Relaxed structures from a DFT study of CO adsorbed on α-quartz SiO2(0001) with 9.7 F per nm²

They can include metastable forms and reference structures, such as a clean host or a free molecule. Learned potentials proposed many of the starting structures, and made any amorphous part.

A slab (CF14H14O71Si35), relaxed in r2SCAN+rVV10 with the first 56 atoms held:
135
Lattice="12.8783 0 0 -6.4392 11.153 0 0 0 27" pbc="T T F"
O 4.898 0.035 5
H 0.004 0.703 5.009
O 0.299 1.628 5
H 8.283 2.296 5.009
O 8.578 3.221 5
H 3.683 3.89 5.009
O 3.978 4.815 5
H -0.916 5.483 5.009
O -0.621 6.408 5
H 7.363 7.076 5.009
O 7.658 8.001 5
H 2.764 8.669 5.009
O 3.058 9.595 5
H -1.836 10.263 5.009
H 6.634 0.006 5.192
H 2.035 1.599 5.192
H 10.314 3.192 5.192
H 5.714 4.786 5.192
H 1.115 6.379 5.192
H -3.485 7.972 5.192
H 4.794 9.565 5.192
O 7.541 0.274 5.441
O 2.942 1.867 5.441
O -1.658 3.46 5.441
O 6.621 5.053 5.441
O 2.022 6.647 5.441
O -2.578 8.24 5.441
O 5.701 9.833 5.441
Si 4.106 0.968 6.098
Si -0.493 2.562 6.098
Si 7.786 4.155 6.098
Si 3.187 5.748 6.098
Si -1.413 7.341 6.098
Si 6.866 8.935 6.098
Si 2.267 10.528 6.098
O 9.677 0.513 6.697
O 5.077 2.107 6.697
O 0.478 3.7 6.697
O 8.757 5.293 6.697
O 4.157 6.887 6.697
O -0.442 8.48 6.697
O -5.042 10.073 6.697
O -0.869 1.538 7.291
O 7.41 3.131 7.291
O 2.81 4.724 7.291
O -1.789 6.317 7.291
O 6.49 7.911 7.291
O 1.891 9.504 7.291
O -2.709 11.097 7.291
Si 10.744 0.739 7.89
Si 6.144 2.333 7.89
Si 1.545 3.926 7.89
Si -3.054 5.519 7.89
Si 5.224 7.113 7.89
Si 0.625 8.706 7.89
Si -3.974 10.299 7.89
O 6.642 0.921 8.488
O 2.038 2.514 8.492
O 10.319 4.106 8.486
O 5.719 5.701 8.49
O 1.122 7.295 8.491
O -3.48 8.886 8.489
O 4.802 10.481 8.492
O 10.045 1.575 9.085
O 5.446 3.168 9.087
O 0.846 4.762 9.085
O 9.126 6.355 9.086
O 4.529 7.949 9.087
O -0.075 9.542 9.084
O -4.672 11.134 9.086
Si 1.712 1.477 9.688
Si 9.993 3.071 9.684
Si 5.394 4.664 9.687
Si 0.795 6.257 9.686
Si -3.805 7.851 9.686
Si 4.474 9.444 9.688
Si -0.124 11.037 9.684
O 4.848 0.153 10.295
O 0.246 1.738 10.305
O 8.527 3.336 10.3
O 3.929 4.927 10.304
O -0.671 6.523 10.3
O 7.609 8.118 10.306
O 3.005 9.702 10.297
O 7.403 0.074 10.864
O 2.802 1.669 10.867
O -1.795 3.272 10.859
O 6.484 4.858 10.866
O 1.883 6.448 10.866
O -2.714 8.046 10.862
O 5.561 9.636 10.871
Si 4.113 0.966 11.484
Si -0.493 2.56 11.487
Si 7.792 4.152 11.487
Si 3.191 5.744 11.49
Si -1.406 7.341 11.486
Si 6.87 8.933 11.492
Si 2.274 10.524 11.485
O 9.695 0.501 12.079
O 5.087 2.099 12.094
O 0.489 3.69 12.092
O 8.769 5.284 12.095
O 4.166 6.877 12.098
O -0.429 8.474 12.092
O -5.033 10.064 12.105
O -0.885 1.561 12.687
O 7.41 3.142 12.685
O 2.81 4.734 12.689
O -1.787 6.333 12.685
O 6.488 7.923 12.69
O 1.893 9.517 12.686
O -2.701 11.102 12.679
Si 6.209 2.243 13.241
Si 1.609 3.831 13.239
Si -2.988 5.434 13.242
Si 5.286 7.024 13.246
Si 0.691 8.619 13.24
Si -3.894 10.195 13.236
Si 10.786 0.678 13.256
F 6.776 0.829 13.634
F 2.179 2.417 13.634
F 10.464 4.025 13.64
F 5.855 5.612 13.642
F 1.257 7.205 13.636
F -3.324 8.778 13.612
F 4.908 10.428 13.691
F 10.087 1.328 14.492
F 5.582 2.867 14.528
F 0.981 4.447 14.532
F 9.261 6.06 14.527
F 4.658 7.652 14.531
F 0.061 9.244 14.526
F -4.496 10.805 14.544
C 0.049 1.516 15.855
O 0.729 1.746 16.721

A slab (CF14H14O71Si35), relaxed in r2SCAN+rVV10 with the first 56 atoms held:
135
Lattice="12.8783 0 0 -6.4392 11.153 0 0 0 27" pbc="T T F"
O 4.898 0.035 5
H 0.004 0.703 5.009
O 0.299 1.628 5
H 8.283 2.296 5.009
O 8.578 3.221 5
H 3.683 3.89 5.009
O 3.978 4.815 5
H -0.916 5.483 5.009
O -0.621 6.408 5
H 7.363 7.076 5.009
O 7.658 8.001 5
H 2.764 8.669 5.009
O 3.058 9.595 5
H -1.836 10.263 5.009
H 6.634 0.006 5.192
H 2.035 1.599 5.192
H 10.314 3.192 5.192
H 5.714 4.786 5.192
H 1.115 6.379 5.192
H -3.485 7.972 5.192
H 4.794 9.565 5.192
O 7.541 0.274 5.441
O 2.942 1.867 5.441
O -1.658 3.46 5.441
O 6.621 5.053 5.441
O 2.022 6.647 5.441
O -2.578 8.24 5.441
O 5.701 9.833 5.441
Si 4.106 0.968 6.098
Si -0.493 2.562 6.098
Si 7.786 4.155 6.098
Si 3.187 5.748 6.098
Si -1.413 7.341 6.098
Si 6.866 8.935 6.098
Si 2.267 10.528 6.098
O 9.677 0.513 6.697
O 5.077 2.107 6.697
O 0.478 3.7 6.697
O 8.757 5.293 6.697
O 4.157 6.887 6.697
O -0.442 8.48 6.697
O -5.042 10.073 6.697
O -0.869 1.538 7.291
O 7.41 3.131 7.291
O 2.81 4.724 7.291
O -1.789 6.317 7.291
O 6.49 7.911 7.291
O 1.891 9.504 7.291
O -2.709 11.097 7.291
Si 10.744 0.739 7.89
Si 6.144 2.333 7.89
Si 1.545 3.926 7.89
Si -3.054 5.519 7.89
Si 5.224 7.113 7.89
Si 0.625 8.706 7.89
Si -3.974 10.299 7.89
O 6.64 0.921 8.49
O 2.042 2.515 8.49
O 10.319 4.107 8.489
O 5.72 5.702 8.492
O 1.122 7.294 8.489
O -3.481 8.887 8.492
O 4.801 10.48 8.489
O 10.045 1.575 9.086
O 5.448 3.169 9.087
O 0.845 4.761 9.085
O 9.126 6.355 9.086
O 4.526 7.949 9.085
O -0.072 9.542 9.086
O -4.672 11.135 9.085
Si 1.715 1.478 9.686
Si 9.993 3.07 9.687
Si 5.394 4.664 9.688
Si 0.795 6.257 9.685
Si -3.806 7.85 9.688
Si 4.475 9.445 9.686
Si -0.124 11.037 9.687
O 4.849 0.149 10.303
O 0.249 1.742 10.301
O 8.528 3.337 10.305
O 3.925 4.923 10.299
O -0.672 6.524 10.298
O 7.607 8.112 10.307
O 3.01 9.71 10.302
O 7.404 0.078 10.866
O 2.804 1.669 10.866
O -1.795 3.264 10.863
O 6.481 4.857 10.869
O 1.883 6.447 10.864
O -2.716 8.043 10.866
O 5.566 9.641 10.862
Si 4.112 0.966 11.488
Si -0.487 2.56 11.487
Si 7.79 4.153 11.491
Si 3.192 5.743 11.485
Si -1.406 7.339 11.486
Si 6.869 8.932 11.491
Si 2.273 10.526 11.489
O 9.688 0.505 12.097
O 5.087 2.1 12.096
O 0.489 3.693 12.093
O 8.767 5.285 12.101
O 4.172 6.875 12.083
O -0.431 8.471 12.095
O -5.029 10.063 12.097
O -0.867 1.551 12.685
O 7.408 3.145 12.69
O 2.812 4.736 12.686
O -1.783 6.325 12.682
O 6.479 7.93 12.69
O 1.891 9.516 12.686
O -2.707 11.109 12.687
Si 10.81 0.653 13.243
Si 6.206 2.246 13.245
Si 1.61 3.838 13.241
Si -2.979 5.419 13.238
Si 5.272 7.041 13.25
Si 0.69 8.617 13.242
Si -3.906 10.207 13.241
F 6.775 0.834 13.641
F 2.176 2.425 13.637
F 10.47 4.003 13.618
F 1.258 7.204 13.636
F -3.334 8.795 13.635
F 4.942 10.395 13.64
F 5.839 5.637 13.675
F 10.184 1.279 14.53
F 5.578 2.873 14.53
F 0.981 4.464 14.527
F 9.288 6.032 14.539
F 4.599 7.683 14.505
F 0.062 9.242 14.528
F -4.53 10.827 14.534
O 7.311 7.967 15.734
C 8.06 8.176 16.55

A slab (CF14H14O71Si35), relaxed in r2SCAN+rVV10 with the first 56 atoms held:
135
Lattice="12.8783 0 0 -6.4392 11.153 0 0 0 27" pbc="T T F"
O 4.898 0.035 5
H 0.004 0.703 5.009
O 0.299 1.628 5
H 8.283 2.296 5.009
O 8.578 3.221 5
H 3.683 3.89 5.009
O 3.978 4.815 5
H -0.916 5.483 5.009
O -0.621 6.408 5
H 7.363 7.076 5.009
O 7.658 8.001 5
H 2.764 8.669 5.009
O 3.058 9.595 5
H -1.836 10.263 5.009
H 6.634 0.006 5.192
H 2.035 1.599 5.192
H 10.314 3.192 5.192
H 5.714 4.786 5.192
H 1.115 6.379 5.192
H -3.485 7.972 5.192
H 4.794 9.565 5.192
O 7.541 0.274 5.441
O 2.942 1.867 5.441
O -1.658 3.46 5.441
O 6.621 5.053 5.441
O 2.022 6.647 5.441
O -2.578 8.24 5.441
O 5.701 9.833 5.441
Si 4.106 0.968 6.098
Si -0.493 2.562 6.098
Si 7.786 4.155 6.098
Si 3.187 5.748 6.098
Si -1.413 7.341 6.098
Si 6.866 8.935 6.098
Si 2.267 10.528 6.098
O 9.677 0.513 6.697
O 5.077 2.107 6.697
O 0.478 3.7 6.697
O 8.757 5.293 6.697
O 4.157 6.887 6.697
O -0.442 8.48 6.697
O -5.042 10.073 6.697
O -0.869 1.538 7.291
O 7.41 3.131 7.291
O 2.81 4.724 7.291
O -1.789 6.317 7.291
O 6.49 7.911 7.291
O 1.891 9.504 7.291
O -2.709 11.097 7.291
Si 10.744 0.739 7.89
Si 6.144 2.333 7.89
Si 1.545 3.926 7.89
Si -3.054 5.519 7.89
Si 5.224 7.113 7.89
Si 0.625 8.706 7.89
Si -3.974 10.299 7.89
O 6.638 0.921 8.492
O 2.04 2.514 8.489
O 10.32 4.107 8.49
O 5.721 5.702 8.49
O 1.119 7.294 8.49
O -3.478 8.888 8.492
O 4.802 10.481 8.489
O 10.046 1.575 9.086
O 5.446 3.169 9.085
O 0.846 4.762 9.086
O 9.128 6.355 9.087
O 4.524 7.948 9.085
O -0.073 9.542 9.086
O -4.672 11.136 9.085
Si 1.716 1.478 9.686
Si 9.995 3.07 9.687
Si 5.395 4.665 9.686
Si 0.794 6.257 9.687
Si -3.805 7.85 9.688
Si 4.475 9.444 9.685
Si -0.127 11.037 9.689
O 4.848 0.147 10.307
O 0.25 1.742 10.303
O 8.529 3.335 10.303
O 3.929 4.93 10.302
O -0.671 6.523 10.305
O 7.605 8.11 10.299
O 3.008 9.711 10.298
O 7.403 0.077 10.867
O 2.806 1.675 10.863
O -1.794 3.264 10.866
O 6.484 4.856 10.865
O 1.885 6.451 10.864
O -2.718 8.043 10.869
O 5.563 9.634 10.865
Si 4.109 0.967 11.491
Si -0.487 2.559 11.489
Si 7.792 4.153 11.488
Si 3.193 5.747 11.487
Si -1.409 7.34 11.491
Si 6.872 8.93 11.486
Si 2.273 10.526 11.486
O 9.687 0.505 12.096
O 5.089 2.097 12.098
O 0.489 3.691 12.098
O 8.767 5.286 12.096
O 4.168 6.88 12.094
O -0.433 8.472 12.101
O -5.026 10.061 12.085
O -0.868 1.549 12.687
O 7.411 3.143 12.687
O 2.812 4.737 12.686
O -1.79 6.331 12.69
O 6.492 7.922 12.686
O 1.895 9.512 12.682
O -2.719 11.117 12.69
Si 10.809 0.65 13.243
Si 6.212 2.241 13.242
Si 1.611 3.839 13.244
Si -2.992 5.433 13.245
Si 5.289 7.025 13.242
Si 0.699 8.608 13.239
Si -3.925 10.227 13.25
F 6.784 0.829 13.636
F 2.183 2.429 13.641
F 10.454 4.02 13.641
F 5.855 5.611 13.637
F 1.268 7.193 13.622
F 4.937 10.39 13.637
F -3.357 8.823 13.675
F 10.181 1.276 14.529
F 5.589 2.861 14.534
F 0.984 4.466 14.53
F 9.257 6.06 14.53
F 4.662 7.65 14.528
F 0.085 9.224 14.537
F -4.596 10.867 14.507
O 4.556 0.027 15.739
C 5.282 0.204 16.582
